r2SCAN+rVV10 predicts that the reaction Ti-O + CH3OH → Ti-OCH3 + H-O of one molecule with one Ti-O bond in amorphous-phase TiO$_{2}$ (at the bond with the most stable TS found) (remark: barely checked against measurements; a learned potential made the glass; probably about 0.2 eV too low, to judge by coupled cluster on molecules; the search is unsure in glasses with a metal; the molecule may have easier ways to react; the attacked bond doesn't fully break) has a reaction barrier measured from the molecule's most stable state beside the bond of 0.21 eV.